First-principles data

1. an O vacancy holding two H in amorphous InGaZnO4 (cooled at 270 K/ps), mean over sites: r2SCAN + transition-state theory (remark: a learned potential made the glass; not checked against measurements) log10 of the lowest-barrier hop rate per second, two H on metals → one H on metal + hydroxyl, charge 0, 100 °C -2.3, log10 of the lowest-barrier hop rate per second, two H on metals → one H on metal + hydroxyl, charge 0, 250 °C 2.1, log10 of the lowest-barrier hop rate per second, two H on metals → one H on metal + hydroxyl, charge 0, 400 °C 4.6